| Compound | Space group | Case | Functional | Result |
|---|---|---|---|---|
| CoGa2Al | Cmcm | - | DFT-r2SCAN | formation energy per atom -0.18 eV/atom |
| Ba3Si4C6 | P6/mmm | - | DFT-r2SCAN | mean atomic volume 18.6 Å³/atom |
| monoclinic Bi2SbO6 | C2/c | - | DFT-HSE06 | formation energy per atom -1.19 eV/atom |
| tetragonal Li2NiHfO4 | P4122 | (110) face | r2SCAN+U | surface energy σ 1.00 J m⁻² |